Formula & Symmetry & System & Method & Remark & Result \\
\hline
RuFeCoGa & F4̄3m, cubic & zinc-for-cobalt substitution, 12.5% Zn doping & PBEsol+DMFT & - & largest paramagnetic-state d-shell local moment at long times 2.652 μ_B; highest instantaneous on-site magnetic moment of the d electrons 2.849 μ_B \\
CrIr3 & Pm-3m & Au substituting for Ir, 1 in 24 & PBEsol+DMFT & - & largest paramagnetic-state d-shell local moment at long times 1.466 μ_B; highest instantaneous on-site magnetic moment of the d electrons 2.473 μ_B \\
Co & P6/mmm & (0001) surface, 8.8 Å film & PBEsol+DMFT & - & largest paramagnetic-state d-shell local moment at long times 1.140 μ_B; highest instantaneous on-site magnetic moment of the d electrons 1.709 μ_B; quasiparticle mass enhancement 2.524 \\
VCrFe2 & F-43m & Ru substituting for Fe (next to 4 Cr and 4 Fe), 25% Ru & PBEsol+DMFT & - & largest paramagnetic-state d-shell local moment at long times 1.676 μ_B; highest instantaneous on-site magnetic moment of the d electrons 2.280 μ_B \\
CoPt₃ & Pm3̄m, cubic & - & PBEsol+DMFT & - & largest paramagnetic-state d-shell local moment at long times 1.679 μ_B; highest instantaneous on-site magnetic moment of the d electrons 1.952 μ_B \\
Sr₃Fe₂SnO₉ & P3̄, trigonal & neutral iron vacancy, supercell size: 45 atoms & PBEsol+DMFT & - & largest paramagnetic-state d-shell local moment at long times 3.262 μ_B; highest instantaneous on-site magnetic moment of the d electrons 3.483 μ_B \\
MnNi₂ & I4₁/amd, tetragonal & - & PBEsol+DMFT & - & largest paramagnetic-state d-shell local moment at long times 3.491 μ_B; highest instantaneous on-site magnetic moment of the d electrons 3.659 μ_B \\
MnCoZn₂ & I4/mmm, tetragonal & (100) surface plane, thickness t = 3.6 Å & PBEsol+DMFT & - & largest paramagnetic-state d-shell local moment at long times 3.721 μ_B; highest instantaneous on-site magnetic moment of the d electrons 3.805 μ_B \\
HfTi₃Zr₄O₄ & P3m1, trigonal & - & PBEsol+DMFT & - & largest paramagnetic-state d-shell local moment at long times 0.082 μ_B; highest instantaneous on-site magnetic moment of the d electrons 1.516 μ_B; quasiparticle mass enhancement 1.116 \\
Co₃Zn & P6̄m2, hexagonal & - & PBEsol+DMFT & - & largest paramagnetic-state d-shell local moment at long times 0.736 μ_B; highest instantaneous on-site magnetic moment of the d electrons 1.616 μ_B \\
RuIr₂Co₂ & - & slab model of the (0001) surface, ~10 Å thick, indexed on the ordered crystal's axes & PBEsol+DMFT & - & largest paramagnetic-state d-shell local moment at long times 0.575 μ_B; highest instantaneous on-site magnetic moment of the d electrons 1.574 μ_B; quasiparticle mass enhancement 1.598 \\
Ba₂RuZnN & P4/mmm, tetragonal & oxygen-for-nitrogen substitution, substitution level 1/6 & PBEsol+DMFT & - & largest paramagnetic-state d-shell local moment at long times 0.114 μ_B; highest instantaneous on-site magnetic moment of the d electrons 1.459 μ_B \\
LuMn₂Ge₂ & I4/mmm, tetragonal & - & PBEsol+DMFT & - & largest paramagnetic-state d-shell local moment at long times 2.114 μ_B; highest instantaneous on-site magnetic moment of the d electrons 2.717 μ_B \\
MoFe4Pt & F-43m & neutral Mo vacancy, 24-atom cell & PBEsol+DMFT & - & largest paramagnetic-state d-shell local moment at long times 1.718 μ_B; highest instantaneous on-site magnetic moment of the d electrons 2.337 μ_B \\
CrAsTe & Pca2₁, orthorhombic & - & PBEsol+DMFT & - & largest paramagnetic-state d-shell local moment at long times 3.367 μ_B; highest instantaneous on-site magnetic moment of the d electrons 3.575 μ_B \\
Mo2V2S7Te & P3m1 & neutral S vacancy (site 6 of 7), 36-atom cell & PBEsol+DMFT & - & largest paramagnetic-state d-shell local moment at long times 0.612 μ_B; highest instantaneous on-site magnetic moment of the d electrons 1.862 μ_B \\
VPt₃ & Pm3̄m, cubic & - & PBEsol+DMFT & - & largest paramagnetic-state d-shell local moment at long times 1.308 μ_B; highest instantaneous on-site magnetic moment of the d electrons 2.195 μ_B \\
Lu₂MnSe₄ & I4₁/amd, tetragonal & hafnium-for-lutetium substitution, substitution level 1/8 & PBEsol+DMFT & - & largest paramagnetic-state d-shell local moment at long times 4.781 μ_B; highest instantaneous on-site magnetic moment of the d electrons 4.805 μ_B \\
Fe₃Al₂Ge & P6₃/mmc, hexagonal & copper-for-iron substitution, substitution level 1/18 & PBEsol+DMFT & - & largest paramagnetic-state d-shell local moment at long times 1.274 μ_B; highest instantaneous on-site magnetic moment of the d electrons 2.044 μ_B \\
Mn2AlSi & P4/mmm & neutral Mn vacancy, 32-atom cell & PBEsol+DMFT & doubtful: the result may owe much to the strain of another method's geometry & largest paramagnetic-state d-shell local moment at long times 2.262 μ_B; highest instantaneous on-site magnetic moment of the d electrons 2.732 μ_B \\
Cr₅Ge₃C & P6₃/mcm, hexagonal & - & PBEsol+DMFT & - & largest paramagnetic-state d-shell local moment at long times 0.588 μ_B; highest instantaneous on-site magnetic moment of the d electrons 2.021 μ_B \\
Ag₂NiGaF₈ & Cmmm, orthorhombic & palladium-for-silver substitution, substitution level 1/4 & PBEsol+DMFT & - & largest paramagnetic-state d-shell local moment at long times 1.929 μ_B; highest instantaneous on-site magnetic moment of the d electrons 1.947 μ_B \\
TaNb2WS8 & Pmm2 & - & PBEsol+DMFT & - & largest paramagnetic-state d-shell local moment at long times 0.244 μ_B; highest instantaneous on-site magnetic moment of the d electrons 1.695 μ_B \\
CoAs₂O₆ & P3̄1m, trigonal & - & PBEsol+DMFT & not the ground state & largest paramagnetic-state d-shell local moment at long times 2.896 μ_B; highest instantaneous on-site magnetic moment of the d electrons 2.916 μ_B \\
FeRh₄ & I4/mmm, tetragonal & osmium-for-iron substitution, substitution level 1/5 & PBEsol+DMFT & not the ground state & largest paramagnetic-state d-shell local moment at long times 2.151 μ_B; highest instantaneous on-site magnetic moment of the d electrons 2.600 μ_B \\
FeCo₃Pt₂Ni₆ & Immm, orthorhombic & - & PBEsol+DMFT & - & largest paramagnetic-state d-shell local moment at long times 2.553 μ_B; highest instantaneous on-site magnetic moment of the d electrons 2.780 μ_B \\
MnGa₄ & R3̄m, rhombohedral & iron-for-gallium substitution, substitution level 1/24 & PBEsol+DMFT & - & largest paramagnetic-state d-shell local moment at long times 2.156 μ_B; highest instantaneous on-site magnetic moment of the d electrons 2.448 μ_B \\
manganese aluminum & P4/mmm, tetragonal & platinum-for-aluminum substitution, substitution level 1/16 & PBEsol+DMFT & - & largest paramagnetic-state d-shell local moment at long times 2.477 μ_B; highest instantaneous on-site magnetic moment of the d electrons 2.905 μ_B \\
rhombohedral LaGaO3 & R-3c & Ti substituting for Ga, 25% Ti & PBEsol+DMFT & - & largest paramagnetic-state d-shell local moment at long times 0.924 μ_B; highest instantaneous on-site magnetic moment of the d electrons 1.335 μ_B \\
Mg₄RhNi & P4/mmm, tetragonal & (110) surface plane, thickness t = 4.4 Å & PBEsol+DMFT & - & largest paramagnetic-state d-shell local moment at long times 0.070 μ_B; highest instantaneous on-site magnetic moment of the d electrons 0.900 μ_B; quasiparticle mass enhancement 1.133 \\
monocalcium aluminate & P2₁/m, monoclinic & rhodium-for-calcium substitution, substitution level 1/4 & PBEsol+DMFT & - & largest paramagnetic-state d-shell local moment at long times 2.729 μ_B; highest instantaneous on-site magnetic moment of the d electrons 2.773 μ_B \\
copper metasilicate & Pmma, orthorhombic & titanium-for-silicon substitution, 12.5% Ti doping & PBEsol+DMFT & not the ground state & largest paramagnetic-state d-shell local moment at long times 0.858 μ_B; highest instantaneous on-site magnetic moment of the d electrons 0.938 μ_B \\